Computed values

PET-OMAD-S (machine-learned potential) gives Ca3S2Se (Immm) a cell volume per atom of 23 Å³ per atom.
HISS+SOC gives WRuAl (P3112) a computed energy band gap of 0.0 eV.